Relaxed structures from a DFT study of interstitial Ta in Ge4SeS3 (P-1)

They can include metastable forms and reference structures, such as a clean host or a free molecule. Learned potentials proposed many of the starting structures, and made any amorphous part.

A periodic cell (Ge72S54Se18Ta, charge +5), relaxed in r2SCAN+rVV10:
145
Lattice="6.8548 8.5378 -10.6638 6.9353 8.5062 10.6651 10.3842 -8.4173 -10.6642" pbc="T T T"
Se 17.749 0.813 -17.634
Ge 14.52 1.182 -17.355
Ge 13.163 4.697 -14.759
Ge 14.272 -0.912 -14.653
Ge 18.862 4.777 -14.665
Ge 16.478 1.859 -14.638
S 16.639 -0.543 -14.356
Se 13.211 2.206 -14.376
S 15.489 5.072 -14.342
S 21.228 5.129 -14.349
S 13.779 -0.593 -12.268
S 16.106 2.247 -12.251
S 12.612 5.016 -12.256
S 18.386 5.061 -12.28
S 11.475 -3.397 -12.21
S 10.255 2.328 -12.191
Ge 10.282 4.621 -12.101
Ge 16.024 4.65 -11.959
Ge 11.386 -0.979 -11.928
Ge 13.748 1.806 -11.888
Ge 18.331 7.462 -11.882
Ge 12.683 7.326 -11.843
Ge 9.898 6.56 -10.397
Ge 10.394 -7.279 -9.435
Ge 12.759 -4.43 -9.353
Ge 9.283 -1.673 -9.39
Ge 15.038 -1.586 -9.444
Ge 8.071 3.791 -9.423
Ge 13.909 3.868 -9.401
Ge 19.672 4.029 -9.381
Ge 16.383 6.862 -9.358
Ge 21.965 6.87 -9.381
Ge 11.608 1.096 -9.334
Ge 17.396 1.185 -9.331
S 7.952 6.233 -9.271
Ta 11.976 7.857 -9.191
S 12.671 -2.022 -9.078
S 11.535 3.555 -9.141
S 17.291 3.608 -9.083
S 10.216 9.346 -9.117
S 16.135 9.253 -9.127
S 21.842 9.29 -9.07
S 10.391 -4.874 -9.045
S 9.219 0.745 -9.041
S 14.993 0.804 -9.031
S 13.94 6.379 -8.97
S 19.605 6.455 -9.027
S 11.094 6.521 -7.238
Se 13.113 9.182 -7.144
S 7.542 -4.946 -6.956
S 12.109 0.777 -6.965
S 5.29 6.313 -7.038
S 16.749 6.424 -7.01
Se 9.779 -2.055 -6.888
S 6.383 0.679 -6.923
Se 8.623 3.616 -6.944
Se 14.373 3.629 -6.913
Se 20.157 3.659 -6.891
Se 18.932 9.314 -6.915
Ge 11.147 4.041 -6.832
Ge 7.638 6.723 -6.757
Ge 15.673 9.633 -6.803
Ge 9.913 -4.581 -6.658
Ge 6.55 -1.727 -6.704
Ge 12.286 -1.632 -6.687
Ge 8.762 1.072 -6.683
Ge 14.486 1.111 -6.656
Ge 5.369 3.911 -6.724
Ge 16.903 4.004 -6.726
Ge 19.11 6.795 -6.666
Ge 9.814 9.74 -6.62
Ge 13.315 6.801 -6.452
Ge 8.515 -1.098 -4.093
Ge 14.225 -1.003 -3.975
Ge 10.794 1.893 -3.974
Ge 9.647 7.554 -3.971
Ge 11.845 10.306 -3.955
Ge 17.637 10.353 -3.967
Ge 14.161 13.206 -3.977
Ge 5.04 1.882 -3.895
Ge 16.624 1.924 -3.917
Ge 7.269 4.722 -3.933
Ge 13.034 4.677 -3.894
Ge 18.825 4.658 -3.901
Ge 15.404 7.567 -3.919
Se 8.61 10.666 -3.794
Se 14.362 10.691 -3.769
Se 10.963 -0.623 -3.699
Se 4.022 4.965 -3.716
Se 9.784 5.026 -3.743
Se 15.55 5.044 -3.689
S 12.014 7.905 -3.686
S 7.391 2.252 -3.595
S 13.139 2.276 -3.618
S 17.762 7.972 -3.619
S 16.586 13.604 -3.616
Se 5.164 -0.641 -3.477
S 19.002 2.25 -3.503
S 8.068 -0.659 -1.571
S 13.818 -0.598 -1.589
S 16.086 2.237 -1.566
S 6.873 5.108 -1.589
S 9.172 7.873 -1.616
S 14.905 7.917 -1.576
S 11.457 10.694 -1.596
S 13.691 13.508 -1.633
S 2.126 -0.652 -1.502
S 10.226 2.224 -1.537
S 4.526 2.317 -1.49
S 12.606 5.074 -1.549
Ge 7.987 1.707 -1.417
Ge 13.701 1.821 -1.264
Ge 6.787 7.537 -1.319
Ge 12.514 7.505 -1.295
Ge 9.091 10.279 -1.28
Ge 14.749 10.327 -1.264
Ge 11.3 13.1 -1.321
Ge 10.225 4.73 -1.234
Ge 16.026 4.67 -1.207
Ge 4.499 4.838 -1.221
Ge 13.454 15.894 -1.234
Ge 2.066 1.845 -1.114
Ge 6.011 1.652 0.294
Ge 11.671 1.195 1.259
Ge 8.348 4.02 1.301
Ge 13.966 3.983 1.34
Ge 10.507 6.828 1.331
S 5.936 3.632 1.426
Ge 12.772 9.558 1.374
S 11.575 3.603 1.624
S 8.143 6.396 1.595
S 13.855 6.397 1.602
S 10.39 9.226 1.649
S 12.663 11.969 1.586
S 8.703 3.512 3.646
S 2.918 3.572 3.665
Se 5.204 6.313 3.693
S 7.516 9.181 3.691
Se 10.967 6.41 3.831
Ge 5.297 3.796 3.928
Ge 7.693 6.772 3.947
Ge 11.087 3.869 3.983
Ge 9.88 9.555 3.995
Ge 9.615 7.451 6.732
Se 6.359 7.81 6.946

A periodic cell (Ge72S54Se18Ta, atomic moments summing to 0.6 μB), relaxed in r2SCAN+rVV10:
145
Lattice="6.8548 8.5378 -10.6638 6.9353 8.5062 10.6651 10.3842 -8.4173 -10.6642" pbc="T T T"
Se 17.83 0.946 -17.694
Ge 14.467 1.13 -17.368
Ge 14.176 -0.898 -14.57
Ge 16.456 1.88 -14.643
Ge 13.099 4.712 -14.622
Ge 18.859 4.776 -14.631
S 16.574 -0.55 -14.427
Se 13.215 2.186 -14.361
Se 18.985 2.243 -14.419
S 15.469 5.07 -14.301
S 21.236 5.134 -14.297
Se 14.335 -3.42 -14.127
S 16.076 2.234 -12.26
S 18.376 5.062 -12.257
S 11.398 -3.439 -12.19
S 13.755 -0.582 -12.215
S 10.299 2.237 -12.208
S 12.611 5.044 -12.249
Ge 11.371 -1.013 -11.852
Ge 13.699 1.821 -11.86
Ge 10.238 4.641 -11.916
Ge 15.99 4.65 -11.942
Ge 12.576 7.461 -11.904
Ge 18.308 7.48 -11.878
Ge 10.465 -7.036 -9.489
Ge 15.954 -1.459 -9.506
Ge 9.31 -1.687 -9.388
Ge 17.31 0.982 -9.377
Ge 13.93 3.95 -9.372
Ge 8.112 3.98 -9.432
Ge 19.617 3.998 -9.377
Ge 10.427 6.734 -9.384
Ge 12.881 9.56 -9.379
Ge 11.635 1.143 -9.341
Ge 16.24 6.744 -9.298
Ge 21.906 6.949 -9.337
S 9.884 -4.741 -9.113
S 12.538 -2.13 -9.135
S 9.237 0.762 -9.068
S 14.906 0.804 -9.112
S 11.541 3.573 -9.093
S 17.282 3.575 -9.072
S 8.056 6.422 -9.092
S 10.471 9.262 -9.087
S 13.838 6.376 -9.037
S 19.551 6.41 -9.028
S 16.094 9.165 -9.036
S 21.633 9.284 -9.029
S 6.398 0.661 -7.001
S 12.104 0.749 -6.984
S 5.19 6.356 -7.006
S 10.944 6.386 -7.026
S 7.408 -4.97 -6.863
Se 9.734 -2.013 -6.89
Se 8.593 3.61 -6.942
Se 14.379 3.571 -6.878
S 16.712 6.343 -6.941
Se 13.219 9.195 -6.898
Ge 9.813 -4.57 -6.755
Ge 12.27 -1.673 -6.8
Ge 14.493 1.041 -6.757
Ge 5.365 3.947 -6.751
Se 18.866 9.257 -6.828
Ge 6.607 -1.761 -6.73
Ge 8.769 1.067 -6.712
Ge 16.904 3.932 -6.737
Ge 11.098 3.977 -6.734
Ge 13.319 6.681 -6.684
Ge 19.075 6.734 -6.662
Ge 7.546 6.814 -6.741
Ge 15.771 9.526 -6.669
Ge 9.955 9.672 -6.706
Ge 5.218 1.79 -4.159
Ge 10.874 1.849 -3.986
Ge 16.567 1.895 -3.952
Ge 7.283 4.573 -3.985
Ge 13.037 4.629 -3.956
Ge 9.617 7.547 -3.962
Ge 8.486 -1.065 -3.949
Ge 14.211 -1.002 -3.931
Ge 18.784 4.75 -3.859
Ge 15.411 7.575 -3.934
Ge 11.855 10.324 -3.882
Ge 17.647 10.309 -3.916
Ge 14.235 13.24 -3.875
Se 5.238 -0.715 -3.746
Se 10.993 -0.668 -3.714
S 7.543 2.167 -3.728
S 18.982 2.307 -3.655
Se 9.763 5.017 -3.719
Se 15.532 5.048 -3.721
Se 14.361 10.716 -3.665
S 13.234 2.226 -3.639
S 11.983 7.917 -3.647
S 17.766 7.915 -3.577
S 16.613 13.587 -3.601
S 4.753 2.119 -1.748
S 2.315 -0.602 -1.58
S 8.082 -0.648 -1.583
S 13.829 -0.604 -1.555
S 10.371 2.178 -1.618
S 16.099 2.238 -1.608
S 6.879 4.977 -1.584
S 12.619 5.056 -1.59
S 9.097 7.837 -1.6
S 14.896 7.886 -1.576
Ge 2.463 1.71 -1.547
S 11.426 10.713 -1.54
S 13.732 13.587 -1.53
Ge 6.721 7.434 -1.442
Ge 7.997 1.772 -1.336
Ge 13.707 1.823 -1.263
Ge 12.516 7.472 -1.287
Ge 11.33 13.15 -1.256
Ge 10.278 4.589 -1.246
Ge 15.969 4.666 -1.238
Ge 9.038 10.278 -1.244
Ge 14.861 10.301 -1.189
Ge 13.636 16.025 -1.209
Ge 4.604 4.458 -1.092
Ge 2.309 2.691 0.773
Ge 11.642 1.136 1.33
Ge 10.64 6.715 1.307
Ge 12.808 9.595 1.305
Ge 8.552 3.76 1.42
Ge 14.155 3.855 1.392
Ta 3.884 4.742 1.472
S 8.307 6.136 1.618
S 13.896 6.316 1.582
S 10.429 9.15 1.588
S 12.684 12.019 1.563
S 11.499 3.517 1.667
S 6.022 3.425 1.791
S 3.183 3.542 3.633
S 7.57 9.029 3.626
Se 5.196 6.246 3.659
S 8.761 3.41 3.788
Se 11.01 6.358 3.798
Se 9.789 12.02 3.77
Ge 7.782 6.645 3.948
Ge 9.937 9.478 3.929
Ge 11.156 3.805 4.013
Ge 5.49 3.761 4.216
Ge 9.662 7.42 6.686
Se 6.356 7.803 6.934

A periodic cell (Ge72S54Se18Ta, atomic moments summing to 0.6 μB), relaxed in r2SCAN+rVV10:
145
Lattice="6.8548 8.5378 -10.6638 6.9353 8.5062 10.6651 10.3842 -8.4173 -10.6642" pbc="T T T"
Ge 14.539 1.261 -17.317
Ge 14.325 -0.874 -14.584
Ge 13.118 4.736 -14.582
Ge 16.602 1.839 -14.459
Ge 18.873 4.682 -14.545
Se 14.406 -3.401 -14.39
Se 13.27 2.23 -14.296
S 21.208 5.074 -14.275
S 16.716 -0.544 -14.217
S 15.476 5.077 -14.219
S 11.485 -3.422 -12.265
S 13.749 -0.6 -12.222
S 10.309 2.274 -12.236
S 12.567 5.091 -12.24
S 18.331 5.229 -12.154
S 15.973 2.255 -12.086
Ge 11.368 -1.015 -11.934
Ge 10.187 4.669 -11.947
Ge 12.508 7.5 -11.886
Ge 13.578 1.797 -11.799
Ge 15.908 4.76 -11.785
Ge 19.459 4.267 -10.111
Ge 17.174 1.418 -10.027
Ge 9.282 -1.655 -9.361
Ge 14.984 -1.512 -9.393
Ge 8.116 4.01 -9.436
Ge 13.917 3.964 -9.362
Ge 10.434 6.799 -9.364
Ge 21.824 6.971 -9.363
Ge 10.49 -7.304 -9.32
Ge 12.807 -4.509 -9.287
Ge 11.692 1.069 -9.266
S 17.105 3.774 -9.255
Ge 16.277 6.798 -9.309
Ge 18.596 9.642 -9.305
S 11.541 3.502 -9.093
S 8.042 6.424 -9.061
S 13.866 6.404 -9.074
S 10.342 9.226 -9.068
S 16.202 9.222 -9.078
S 10.428 -4.896 -9.014
S 12.652 -2.112 -9.034
S 9.178 0.736 -9.033
S 14.625 0.825 -9.046
S 19.462 6.943 -9.032
S 21.919 9.377 -9.031
S 6.317 0.737 -7.026
Se 8.593 3.594 -6.958
Se 20.036 3.738 -7.039
S 10.986 6.349 -7.03
S 5.142 6.357 -7.03
S 16.752 6.404 -6.963
Se 13.247 9.257 -6.95
S 7.559 -4.896 -6.947
Se 9.754 -2.066 -6.873
Se 15.536 -1.985 -6.912
S 12.022 0.716 -6.875
S 17.824 0.836 -6.906
Se 14.368 3.621 -6.887
Ge 16.95 3.954 -6.881
Ge 11.126 3.92 -6.757
Se 7.452 9.235 -6.837
Se 18.944 9.467 -6.775
Ge 9.925 -4.576 -6.653
Ge 6.51 -1.654 -6.708
Ge 12.255 -1.684 -6.656
Ge 8.706 1.077 -6.688
Ge 14.43 1.089 -6.689
Ge 5.175 3.94 -6.724
Ge 7.501 6.679 -6.71
Ge 13.37 6.716 -6.74
Ge 19.121 6.865 -6.696
Ge 9.975 9.604 -6.707
Ge 15.786 9.626 -6.734
Ge 9.768 7.383 -4.122
Ge 12.059 10.211 -4.12
Ge 10.798 1.852 -3.962
Ge 16.509 1.893 -4.028
Ge 7.257 4.599 -3.972
Ge 13.067 4.62 -4.008
Ge 18.82 4.778 -4.003
Ge 15.474 7.563 -4.034
Ge 14.249 13.248 -3.987
Ge 8.448 -1.071 -3.914
Ge 14.198 -1.041 -3.925
Ge 5.02 1.878 -3.935
Se 9.812 4.858 -3.861
S 12.167 7.776 -3.908
Ge 17.681 10.391 -3.916
Se 14.54 10.711 -3.828
Se 10.949 -0.686 -3.7
Se 5.143 -0.64 -3.711
Se 16.693 -0.624 -3.679
S 7.386 2.212 -3.654
S 18.908 2.33 -3.702
Se 15.575 5.038 -3.746
S 13.18 2.245 -3.644
S 17.804 7.963 -3.623
S 16.596 13.643 -3.649
Se 8.673 10.642 -3.273
S 9.445 7.393 -1.695
S 11.955 10.523 -1.691
S 8.021 -0.615 -1.561
S 13.789 -0.55 -1.557
S 4.514 2.199 -1.569
S 10.332 2.169 -1.603
S 16.113 2.238 -1.631
S 6.879 5.013 -1.562
S 12.612 5.101 -1.602
Ge 12.604 7.424 -1.62
S 14.884 7.9 -1.642
S 13.714 13.539 -1.593
S 2.224 -0.606 -1.526
Ge 2.145 1.796 -1.27
Ge 7.963 1.801 -1.284
Ge 13.727 1.866 -1.283
Ge 16.05 4.647 -1.259
Ge 10.193 4.675 -1.333
Ge 6.995 7.405 -1.254
Ge 14.798 10.352 -1.311
Ge 11.391 12.878 -1.315
Ge 11.408 -0.857 -1.202
Ge 4.477 4.63 -1.228
Ge 13.624 15.963 -1.185
Ge 8.85 10.5 -0.772
Ta 10.775 8.884 -0.314
Ge 5.86 1.146 1.247
Ge 13.1 9.686 1.295
Ge 8.204 3.902 1.353
Ge 13.93 4.023 1.353
Ge 10.413 6.641 1.413
S 12.698 12.023 1.541
S 5.803 3.555 1.624
S 13.847 6.434 1.605
S 11.571 3.702 1.658
S 8.103 6.306 1.658
S 10.316 9.19 1.886
S 2.955 3.476 3.729
S 8.75 3.493 3.691
Se 10.92 6.493 3.801
Ge 5.328 3.912 3.974
Ge 11.116 3.914 4.003
Ge 7.646 6.931 4.07
Ge 9.519 9.864 4.674
Ge 9.569 7.5 6.781

A periodic cell (Ge32S24Se8Ta, charge +2, atomic moments summing to 0.6 μB), relaxed in r2SCAN+rVV10:
65
Lattice="2.3529 -11.3034 -0.0003 -11.5463 -0.0593 -0.0006 -3.515 2.8268 -10.6645" pbc="T T T"
Ge -6.891 -7.448 -9.918
Ge -10.451 -4.531 -9.563
Ge -12.558 -7.523 -9.401
Ge -4.46 -4.616 -9.408
Ge -7.99 -1.852 -9.389
Ge -2.225 -1.774 -9.431
Ge -5.662 0.979 -9.364
S -6.962 -5.025 -9.281
Ge -11.414 0.978 -9.342
S -9.224 -7.789 -9.158
S -12.766 -5.085 -9.171
S -10.421 -2.143 -9.175
S -3.388 -7.894 -9.102
S -4.605 -2.223 -9.138
S -13.808 0.579 -9.09
S -8.051 0.568 -9.07
Ta -8.574 -5.918 -7.753
Se -6.468 -7.695 -7.224
S -4.083 -5 -7.057
S -5.127 0.568 -7.025
S -10.966 0.662 -7.008
Se -0.604 -7.869 -6.854
S -10.269 -4.701 -6.918
Se -7.47 -2.232 -6.852
Se -1.723 -2.178 -6.947
Ge -3.954 -7.386 -6.771
Ge -1.672 -4.703 -6.755
Ge -10.76 -1.793 -6.772
Ge -4.974 -1.831 -6.742
Ge -2.772 0.918 -6.702
Ge -8.619 1.072 -6.744
Ge -9.903 -7.489 -5.784
Ge -7.383 -4.541 -5.673
Ge -4.056 -9.601 -4.066
Ge -9.786 -9.597 -3.981
Ge -1.983 -6.819 -3.998
Ge -5.211 -3.932 -4.034
Ge -11.253 -3.776 -3.986
Ge -3.011 -1.219 -4.013
Ge -8.823 -1.065 -4.032
Ge -7.57 -6.809 -3.86
Se -11 -6.34 -3.759
S -8.787 -3.516 -3.753
Se -12.053 -0.794 -3.771
Se -6.304 -0.809 -3.808
S -7.443 -9.211 -3.681
S -1.694 -9.226 -3.728
Se -5.094 -6.458 -3.736
S -2.734 -3.606 -3.673
S 1.222 -9.164 -1.667
S -5.793 -3.587 -1.678
S -4.562 -9.245 -1.646
S -2.214 -6.415 -1.609
S -8.063 -6.348 -1.557
S 0.048 -3.523 -1.601
S -3.416 -0.754 -1.648
S -9.184 -0.738 -1.627
Ge -1.179 -9.636 -1.402
Ge -8.168 -3.899 -1.355
Ge -6.939 -9.647 -1.308
Ge -2.358 -3.961 -1.306
Ge -5.796 -1.191 -1.345
Ge -10.419 -6.843 -1.216
Ge -4.575 -6.827 -1.218
Ge -11.555 -1.159 -1.239

A periodic cell (Ge32S24Se8Ta, charge +2, atomic moments summing to 0.6 μB), relaxed in r2SCAN+rVV10 with forces of up to 0.16 eV/Å left:
65
Lattice="2.3529 -11.3034 -0.0003 -11.5463 -0.0593 -0.0006 -3.515 2.8268 -10.6645" pbc="T T T"
Ge -2.422 -1.653 -9.508
Ge -12.532 -7.461 -9.398
Ge -6.878 -7.465 -9.424
Ge -10.293 -4.665 -9.369
Ge -4.525 -4.699 -9.365
Ge -8.066 -1.96 -9.418
Ge -11.42 0.98 -9.27
Ge -5.367 0.966 -9.152
S -3.331 -7.983 -9.079
S -9.222 -7.917 -9.054
S -12.681 -5.039 -9.109
S -6.912 -5.036 -9.09
S -10.411 -2.259 -9.084
S -4.706 -2.295 -9.08
S -2.964 0.742 -9.144
S -8.706 0.704 -8.956
S -9.752 -5.083 -7.009
S -3.964 -5.103 -7.031
Se -7.567 -2.144 -6.966
Se -1.797 -2.083 -7.024
Se -6.357 -7.763 -6.919
Se -0.588 -7.764 -6.873
S -5.351 0.561 -6.862
Ge -1.595 -4.629 -6.76
S -11.101 0.634 -6.85
Ge -9.596 -7.482 -6.68
Ge -3.821 -7.495 -6.691
Ge -7.396 -4.705 -6.723
Ge -5.064 -1.886 -6.707
Ge -10.841 -1.783 -6.686
Ge -2.933 1.01 -6.678
Ge -8.779 1.062 -6.369
Ge -2.871 -1.153 -4.224
Ge -5.17 -3.884 -4.087
Ge -9.92 -9.488 -3.987
Ge -1.849 -6.781 -3.996
Ge -7.705 -6.647 -3.952
Ge -10.986 -3.892 -4.034
S -2.767 -3.569 -3.898
Ge -8.787 -1.059 -3.916
Se -11.972 -0.74 -3.858
Ge -4.13 -9.525 -3.826
Se -5.154 -6.379 -3.775
S -7.554 -9.072 -3.692
Se -10.902 -6.41 -3.725
S -1.745 -9.161 -3.591
S -8.643 -3.458 -3.609
Se -6.296 -0.726 -3.429
S -3.152 -0.696 -1.734
S 1.192 -9.122 -1.581
S -8.056 -6.261 -1.562
S -2.293 -6.254 -1.6
Ge -2.302 -3.925 -1.602
S -5.537 -3.579 -1.583
S -0.019 -3.458 -1.65
S -9.301 -0.612 -1.594
S -4.656 -9.088 -1.508
Ge -11.684 -1.024 -1.359
Ge -1.165 -9.589 -1.264
Ge -7.065 -9.492 -1.31
Ge -4.703 -6.654 -1.261
Ge -10.421 -6.764 -1.214
Ge -8.214 -3.838 -1.232
Ge -6.279 -1.275 -0.952
Ta -3.932 -2.349 -0.249

A periodic cell (Ge32S24Se8Ta, charge +4, atomic moments summing to 0.6 μB), relaxed in r2SCAN+rVV10 with forces of up to 0.16 eV/Å left:
65
Lattice="2.3529 -11.3034 -0.0003 -11.5463 -0.0593 -0.0006 -3.515 2.8268 -10.6645" pbc="T T T"
Ge -7.984 -1.788 -9.815
Ge -11.669 1.178 -9.478
Ge -1.09 -7.356 -9.448
Ge -10.282 -4.797 -9.38
Ge -5.523 1.099 -9.375
Ge -6.898 -7.408 -9.309
Ge -4.335 -4.723 -9.341
Ge -2.253 -1.649 -9.28
S -10.343 -2.297 -9.203
S -7.971 0.653 -9.18
S -9.242 -7.815 -9.094
S -6.808 -5.086 -9.147
S -4.489 -2.229 -9.131
S -13.913 0.664 -9.067
S -3.429 -7.821 -9.048
S -12.676 -5.015 -9.037
S -10.958 0.633 -7.301
Se -7.465 -2.173 -7.142
S -9.73 -4.979 -7.024
S -3.928 -5.029 -6.959
S -5.174 0.635 -7
Se -6.327 -7.816 -6.943
Se -0.589 -7.735 -6.932
Se -1.71 -2.097 -6.933
Ge -10.771 -1.735 -6.815
Ge -8.612 0.993 -6.812
Ge -3.769 -7.44 -6.667
Ge -7.336 -4.66 -6.744
Ge -1.55 -4.676 -6.655
Ge -4.991 -1.769 -6.722
Ge -9.658 -7.369 -6.597
Ge -2.837 1.065 -6.581
Ge -8.68 -1.184 -4.304
Ge -1.899 -6.732 -3.999
Ge -4.15 -9.569 -3.906
Ge -9.947 -9.461 -3.949
Ge -7.674 -6.603 -3.89
Ge -5.134 -3.865 -3.922
Ge -10.944 -3.801 -3.864
Ge -3.108 -1.102 -3.909
Se -10.905 -6.345 -3.765
S -1.767 -9.159 -3.685
S -7.574 -9.024 -3.67
Se -5.141 -6.398 -3.715
S -2.754 -3.489 -3.678
Se -12.156 -0.686 -3.717
Se -6.355 -0.83 -3.546
S -8.515 -3.38 -3.425
S -9.3 -0.557 -1.78
S -4.588 -9.168 -1.564
S 1.113 -9.098 -1.594
S -2.236 -6.319 -1.62
S -5.513 -3.59 -1.496
S 0.085 -3.46 -1.548
S -8.162 -6.456 -1.402
Ta -7.503 -2.2 -1.45
S -3.398 -0.542 -1.439
Ge -6.981 -9.435 -1.34
Ge -1.257 -9.417 -1.33
Ge -4.592 -6.756 -1.261
Ge 0.966 -6.734 -1.275
Ge -2.305 -3.901 -1.336
Ge -11.648 -1.11 -1.235
Ge -5.37 -0.928 -0.352
Ge -8.282 -4.466 -0.303

A periodic cell (Ge72S54Se18Ta, charge +4, atomic moments summing to 0.6 μB), relaxed in r2SCAN+rVV10:
145
Lattice="6.8548 8.5378 -10.6638 6.9353 8.5062 10.6651 10.3842 -8.4173 -10.6642" pbc="T T T"
Se 17.823 0.83 -17.582
Ge 14.634 1.163 -17.402
Ge 14.256 -0.886 -14.646
Ge 18.986 4.765 -14.569
Ge 16.495 1.962 -14.541
Ge 13.211 4.801 -14.502
Se 13.254 2.251 -14.393
S 16.599 -0.448 -14.297
S 15.626 5.219 -14.074
S 11.491 -3.412 -12.305
S 13.713 -0.627 -12.29
S 10.323 2.233 -12.256
S 18.577 4.964 -12.177
S 12.634 5.083 -12.204
Ge 11.333 -1.008 -12.051
Ta 16.655 6.407 -12.084
S 15.963 2.12 -12.046
Ge 10.219 4.655 -11.987
Ge 13.558 1.739 -11.922
Ge 12.472 7.497 -11.9
Ge 15.898 4.12 -10.952
Ge 18.808 7.685 -10.999
Ge 19.765 3.961 -9.724
Ge 8.138 3.992 -9.487
Ge 16.02 6.965 -9.485
Ge 10.552 -7.274 -9.411
Ge 9.323 -1.681 -9.415
Ge 15.049 -1.712 -9.392
Ge 17.421 0.922 -9.378
Ge 11.691 1.041 -9.353
Ge 10.425 6.841 -9.405
Ge 22.248 6.905 -9.402
Ge 12.825 -4.512 -9.331
Ge 13.865 4.08 -9.297
S 17.363 3.448 -9.186
S 11.632 3.542 -9.15
S 19.767 6.436 -9.194
S 9.292 0.735 -9.081
S 8.06 6.409 -9.067
S 13.776 6.447 -9.067
S 10.327 9.246 -9.094
S 16.091 9.283 -9.12
S 21.968 9.296 -9.087
S 10.441 -4.874 -9.036
S 12.683 -2.103 -9.044
S 15.026 0.709 -9.042
S 16.757 6.393 -7.321
S 6.393 0.687 -7.051
Se 20.145 3.673 -7.134
S 7.581 -4.975 -7.004
S 12.181 0.704 -6.979
Se 8.652 3.583 -6.997
Se 14.429 3.592 -6.971
S 5.194 6.359 -7.042
S 10.965 6.382 -7.028
Se 13.178 9.288 -6.963
Se 19.01 9.255 -6.992
Se 9.796 -2.075 -6.877
Se 15.564 -2.035 -6.898
Ge 6.534 -1.72 -6.773
Ge 5.324 3.943 -6.773
Ge 16.912 4.019 -6.785
Ge 19.105 6.75 -6.805
Ge 9.953 -4.617 -6.673
Ge 12.326 -1.702 -6.677
Ge 14.553 1.013 -6.695
Ge 8.755 1.069 -6.743
Ge 11.136 3.986 -6.711
Ge 7.567 6.723 -6.687
Ge 9.951 9.622 -6.705
Ge 13.279 6.797 -6.587
Ge 15.649 9.69 -6.622
Ge 8.643 -1.136 -4.385
Ge 5.053 1.865 -3.992
Ge 16.614 1.934 -3.982
Ge 7.288 4.654 -4.013
Ge 13.028 4.655 -3.964
Ge 18.852 4.682 -3.988
Ge 9.67 7.513 -4.012
Ge 15.404 7.602 -3.991
Ge 11.89 10.306 -3.993
Ge 14.322 13.237 -3.995
Ge 14.225 -1.033 -3.926
Ge 10.816 1.804 -3.896
Ge 17.654 10.386 -3.946
Se 4.041 4.994 -3.793
Se 9.816 4.984 -3.796
Se 15.557 5.07 -3.834
Se 14.411 10.705 -3.793
Se 5.222 -0.666 -3.72
Se 16.715 -0.581 -3.696
S 13.194 2.237 -3.667
S 7.428 2.263 -3.726
S 18.99 2.283 -3.712
S 12.038 7.897 -3.715
S 17.78 7.96 -3.737
Se 8.633 10.646 -3.715
S 10.972 13.542 -3.659
S 16.705 13.576 -3.684
Se 10.941 -0.756 -3.495
S 7.984 -0.499 -1.745
S 2.312 -0.639 -1.617
S 4.578 2.183 -1.629
S 10.329 2.232 -1.579
S 16.127 2.301 -1.63
S 6.891 5.023 -1.627
S 12.668 5.073 -1.61
S 9.187 7.811 -1.622
S 14.94 7.893 -1.632
S 11.516 10.687 -1.61
S 13.845 13.531 -1.618
S 13.915 -0.459 -1.449
Ge 7.939 1.942 -1.381
Ge 2.188 1.79 -1.35
Ge 13.761 1.979 -1.326
Ge 4.506 4.599 -1.299
Ge 10.289 4.673 -1.297
Ge 16.058 4.708 -1.342
Ge 6.803 7.418 -1.293
Ge 12.557 7.495 -1.347
Ge 9.155 10.218 -1.265
Ge 14.879 10.308 -1.293
Ge 11.476 13.104 -1.326
Ge 13.761 15.947 -1.229
Ge 5.819 1.17 1.191
Ge 10.461 6.796 1.192
Ge 11.567 1.169 1.331
Ge 14.079 3.94 1.29
Ge 8.162 3.961 1.266
Ge 12.821 9.603 1.264
S 11.622 3.481 1.517
S 13.887 6.358 1.544
S 12.717 12.039 1.534
S 5.79 3.57 1.594
S 8.084 6.37 1.571
S 10.43 9.197 1.578
S 8.73 3.525 3.631
S 7.545 9.182 3.649
S 2.957 3.487 3.693
Se 10.972 6.365 3.681
Ge 9.919 9.584 3.931
Ge 5.322 3.853 3.984
Ge 11.093 3.853 3.953
Ge 7.698 6.764 3.964
Ge 9.664 7.444 6.687

A periodic cell (Ge32S24Se8Ta, charge +4, atomic moments summing to 0.7 μB), relaxed in r2SCAN+rVV10 with forces of up to 0.22 eV/Å left:
65
Lattice="2.3529 -11.3034 -0.0003 -11.5463 -0.0593 -0.0006 -3.515 2.8268 -10.6645" pbc="T T T"
Ge -12.608 -7.369 -9.709
Ge -6.892 -7.54 -9.463
Ge -4.42 -4.478 -9.427
Ge -13.776 -1.745 -9.423
Ge -11.487 1.033 -9.354
Ge -5.71 0.985 -9.411
Ge -10.306 -4.462 -9.265
Ge -8.141 -1.72 -9.328
S -3.433 -7.842 -9.221
S -9.242 -7.829 -9.075
S -12.637 -4.969 -9.143
S -4.609 -2.124 -9.055
S -8.106 0.688 -9.098
S -6.847 -5.052 -9.033
S -10.457 -2.103 -8.991
S -13.87 0.653 -9.024
S -3.973 -4.98 -7.079
Se -6.34 -7.752 -6.993
Se -0.504 -7.801 -6.999
S -9.775 -4.972 -7.007
S -10.978 0.691 -6.959
Se -7.525 -2.11 -6.938
Se -1.761 -2.108 -6.897
S -5.101 0.632 -6.94
Ge -3.858 -7.349 -6.84
Ge -1.608 -4.602 -6.754
Ge -9.535 -7.401 -6.703
Ge -4.979 -1.818 -6.674
Ge -8.614 1.023 -6.707
Ge -7.446 -4.593 -6.577
Ge -10.822 -1.702 -6.571
Ge -2.681 0.972 -6.647
Ge -1.489 -6.827 -4.764
Ge -3.926 -9.888 -4.706
Ge -9.943 -9.574 -3.881
Ge -7.745 -6.788 -3.9
Se -5.095 -6.448 -3.898
Ge -11.082 -3.894 -3.927
Ge -5.265 -3.793 -3.878
Ge -8.833 -1.12 -3.922
Ge -3.039 -1.057 -3.914
Se -10.742 -6.439 -3.778
Se -6.248 -0.943 -3.796
S -7.579 -9.153 -3.681
S -8.725 -3.506 -3.659
S -2.923 -3.469 -3.651
Se -12.069 -0.778 -3.726
S -1.886 -8.992 -3.567
Ta -3.596 -7.62 -2.403
S -4.66 -9.585 -1.784
S -9.248 -0.7 -1.552
S 1.264 -9.161 -1.452
S -8.009 -6.327 -1.55
S -2 -6.183 -1.536
S -5.746 -3.605 -1.526
S -0.005 -3.466 -1.546
S -3.397 -0.757 -1.501
Ge -7.023 -9.602 -1.348
Ge -8.161 -3.91 -1.304
Ge -2.386 -3.794 -1.299
Ge -11.58 -1.142 -1.253
Ge -10.395 -6.768 -1.212
Ge -5.795 -1.161 -1.225
Ge -1.014 -9.754 -0.802
Ge -4.595 -6.816 -0.049
